DFT results

Within N12, AuBa2P [R3m, rhombohedral] is found to have a calculated smallest direct gap of 0.992 eV.
InAlO3 [R3c] (-3% biaxial strain in the (10-10) plane) was studied in HSE06, where its calculated smallest direct gap equals 4.176 eV.
La2WO6 [Pmn21] (-2.25% biaxial strain in the (001) plane) was studied in HISS, where its calculated smallest direct gap equals 5.094 eV.
Within HSE06, GeC [R3m] is found to have a calculated smallest direct gap of 4.333 eV.
Within PBEsol, SrSi4O9 [C2, monoclinic] is found to have a calculated smallest direct gap of 4.834 eV.
Within SCAN, Mg2PN3 [Cmc21] (+2.4% biaxial strain in the (100) plane) is found to have a calculated smallest direct gap of 4.921 eV.
Sc4In3N7 [I4/mmm] (+1% biaxial strain in the (001) plane) was studied in TASK, where its calculated smallest direct gap equals 1.464 eV.
C3Cl3N3 [C2/c, monoclinic] (pressurized to 2 GPa) was studied in r²SCAN+D3(BJ), where its calculated smallest direct gap equals 4.093 eV.
SnAg2CaS4 [I222, orthorhombic] was studied in MGGAC, where its calculated smallest direct gap equals 2.017 eV.
Within HSE06, InBi2S4I [C2/m, monoclinic] (ε_biax = -1.5% in the (001) plane) is found to have a calculated smallest direct gap of 2.156 eV.
Al2PbCaO5 [Cm, monoclinic] was studied in WC, where its calculated smallest direct gap equals 2.273 eV.
Within HSE06+D3, La2Te2S [R-3m, rhombohedral] is found to have a calculated smallest direct gap of 1.900 eV.
ordered Mg0.8Zn0.2Se [R3m, rhombohedral] was studied in vdW-DF2, where its calculated smallest direct gap equals 1.677 eV.
Within r²SCAN, In2YNaI6 [R3, rhombohedral] is found to have a calculated smallest direct gap of 3.043 eV.
ordered In0.5Al0.5P0.5As0.5 [P3m1, trigonal] (-3% [1-100] uniaxial strain) was studied in HSE06, where its calculated smallest direct gap equals 1.467 eV, its hole mass (harmonic mean over directions) equals 0.242 m_e, its energy relative to the unstrained cell equals 7.049 meV/atom and its uniaxial stress, positive in tension equals -3.054 GPa.
Within GW (G₀W₀@r²SCAN), Hg3ZnBeTe5 [Pm, monoclinic] ((001)-plane biaxial strain: -3%, cell clamped out of plane) is found to have a calculated smallest direct gap of 0.842 eV.
Within HSE06, Al7P4Sb3 [R3, rhombohedral] (ε_biax = -2% in the (11-20) plane) is found to have a calculated smallest direct gap of 2.061 eV, a hole mass (harmonic mean over directions) of 0.334 m_e, an energy relative to the unstrained cell of 9.242 meV/atom and a mean in-plane stress, positive in tension of -3.118 GPa.
HgPdCs2Br6 [I4/mmm, tetragonal] (-2% [100] uniaxial strain) was studied in GW (G₀W₀@PBEsol), where its calculated smallest direct gap equals 2.223 eV.
Within HSE06, ZnPb3S4 [R-3m, rhombohedral] is found to have a calculated smallest direct gap of 0.950 eV and a hole mass (harmonic mean over directions) of 0.201 m_e.
ordered Ba2Sn0.75Ge0.25P2 [P1, triclinic] (ε_biax = -1.6% in the (001) plane) was studied in HSEsol, where its calculated smallest direct gap equals 0.817 eV.
Within DD-PBE0, ordered Mg0.5Zn0.5SnP2O8 [C2/m, monoclinic] (ε_biax = +3% in the (001) plane) is found to have a calculated smallest direct gap of 6.111 eV.
ordered Ga0.75Al0.25P0.25As0.75 [Pmm2, orthorhombic] was studied in HSE12s+SOC, where its calculated smallest direct gap equals 1.831 eV.
Within sX-LDA, ordered CrAl0.5In0.5Se3 [Cm, monoclinic] (ferromagnetic (001) planes stacked antiferromagnetically) is found to have a calculated smallest direct gap of 1.302 eV and a largest spin moment on one atom of 3.662 μB.
ordered AgAl0.5Ga0.5S2 [I-4, tetragonal] was studied in HSE06@PBE, where its calculated smallest direct gap equals 2.691 eV.